Compound, Case, Method, Remark, Result
a-HfO2 slab with 6.7 surface OH per nm², "reaction O-H* + HfCpCl3 → O-Hf(C5H5)Cl2* + HCl (HfCpCl3 = trichloro(cyclopentadienyl)hafnium) at a full inhibitor layer of bis(dimethylamino)dimethylsilane (bound by SiMe2(NMe2)2 + H* → SiC4H12N* + C2H7N; 1.7 per nm²), in-plane cell area 1.19 nm²", optB88-vdW//r2SCAN+rVV10, "not checked against measurements; from a constrained structure, not a true saddle; one patch of a glass that a learned potential made; the top may be a constrained point on the way into the layer", "TS energy relative to separated reactants -0.38 eV; shift of the transition-state energy by the inhibitor, inhibited less uninhibited surface, each at its best site 0.82 eV"
clean (110) facet of W, "H2 adsorbed on a full inhibitor layer of 2,2,6,6-tetramethyl-3,5-heptanedione (enol) (bound by Hthd → C11H19O2* + ½ H2; 1.3 per nm²), 10 Pa gas pressure, 1.48 nm² cell", transition-state theory on optB88-vdW//r2SCAN+rVV10, r2SCAN+rVV10 missed its lab check on layers' densities and losses, "log10 θ_eq of the intact molecule at 250 °C, neglecting reactions -6.7"
clean (111) facet of Cu, "reaction C2F3O2* + H2O → CF3COOH + OH* at a full inhibitor layer of CF3COOH (bound by CF3COOH → C2O2F3* + ½ H2; 6.1 per nm²), in-plane cell area 1.48 nm²", r2SCAN+rVV10, -, transition-state Bader charge of the reacting H atom 0.67 e
bare TiN(100) surface, "reaction Mo(CO)6 → Mo(CO)5* + CO* at a full inhibitor layer of butanethiol (bound by BuSH → C4H9S* + ½ H2; 5.6 per nm²), in-plane cell area 1.78 nm²", rev-vdW-DF2//r2SCAN+rVV10, "not checked against measurements; from a constrained structure, not a true saddle; the reference layer relaxed to a lower form", "TS energy relative to separated reactants 5.16 eV; shift of the transition-state energy by the inhibitor, inhibited less uninhibited surface, each at its best site 5.73 eV"
clean (10-10) facet of Ru, "reaction Ru(EtCp)2 → C14H17Ru* + H* (by C-H scission; Ru(EtCp)2 = bis(ethylcyclopentadienyl)ruthenium) at a full inhibitor layer of (dimethylamino)trimethylsilane (bound by SiMe3(NMe2) → SiC5H14N* + ½ H2; 2.2 per nm²), less one molecule per cell,, in-plane cell area 0.92 nm²", r2SCAN+rVV10, not checked against measurements; crowded by its periodic images; its electronic state is in doubt; r2SCAN+rVV10's magnetism here may be an artefact, activation barrier from the adsorbed state 0.77 eV
"amorphous MoO3 with 4.1 OH per nm² (a model of molybdenum's native oxide), carrying the product of O-H* + Ru(tmm)(CO)3 → O-Ru(CO)3(tmm·H)*", "H2 adsorbed, in-plane cell area 1.46 nm²", optB88-vdW//r2SCAN+rVV10, not checked against measurements; one patch of a glass that a learned potential made, E_ads of the molecule (negative = bound) -0.21 eV
hydroxylated SiO2(101) in the α-cristobalite phase with 4.9 single (Q³) silanol sites per nm², "reaction O-H* + Ru(PhEt)(Et-chd) → O-Ru(PhEt)(Et-chd·H)* (Ru(PhEt)(Et-chd) = (1-ethyl-1,4-cyclohexadiene)(ethylbenzene)ruthenium), in-plane cell area 1.63 nm²", rev-vdW-DF2//r2SCAN+rVV10, not checked against measurements, "reaction energy before product desorption, relative to the separated reactants -0.40 eV"
H-terminated Si(110) (one H per top-layer Si atom), "tricarbonyl(trimethylenemethane)ruthenium adsorbed, in-plane cell area 1.25 nm²", r2SCAN+rVV10, -, nearest-neighbor distance from the molecule's O to surface Si 3.54 Å